Computed values

We ran SevenNet-l3i5 (machine-learned potential) on fluorite-type cobalt disilicide (space group Fm-3m) ((001) biaxial strain, ε = -1%) (remark: without LO-TO splitting) and found that its top zone-centre optical mode is 311 1/cm.
We ran PET-OMat-S (machine-learned potential) on TiV2 (space group Fd-3m) (remark: without LO-TO splitting) and found that its top zone-centre optical mode is 304 1/cm.
When GeSn2N4 (space group Pm) is calculated with MACE-MPA-0 (machine-learned potential) (remark: without LO-TO splitting), the top zone-centre optical mode is 766 1/cm.
When HfWO5 (space group I4mm) is calculated with MACE-MPA-0 (machine-learned potential) (remark: without LO-TO splitting), the top zone-centre optical mode is 924 1/cm.
We ran MACE-MPA-0 (machine-learned potential) on AuAlTi2O6 (space group Pmm2) (remark: without LO-TO splitting) and found that its top zone-centre optical mode is 941 1/cm.
When Pd3Cd4 (space group C2/m) is calculated with PET-OMat-S (machine-learned potential) (remark: without LO-TO splitting), the top zone-centre optical mode is 183 1/cm.
When Al4TeSe2S (space group P3m1) (+1.5% (0001) biaxial strain, out-of-plane dimension fixed) is calculated with PBE+D3(BJ) (remark: without LO-TO splitting), the top zone-centre optical mode is 453 1/cm.
We ran PET-OMat-S (machine-learned potential) on ReC2 (space group P63/mmc) (remark: without LO-TO splitting) and found that its top zone-centre optical mode is 710 1/cm.